Simulation summary

HSE predicts that a carbon-on-oxygen substitution in rhombohedral barium titanate (R3m, rhombohedral) (remark: this charge state isn't settled) has a shortest C–Ti separation, defect charge -2 of 1.87 Å and a displacement of C from the lattice site in charge state -2 of 0.08 Å.